Crystal  Theory  Elastic modulus C13 [GPa]  Elastic modulus C33 [GPa]  Elastic modulus C44 [GPa]  VRH Poisson's ratio
1T-tantalum disulfide  optB88-vdW  15.39  56.32  16.76  0.226